Calculated properties

According to DFT-PBEsol, Hf2BBi [P63/mmc, #194] has a volumetric mass density of 12.77 g/cc, an E_hull (compound itself excluded from the hull) of 5 meV atom⁻¹ and a total density of states (TDOS) at E_F of 0.44 per eV per atom.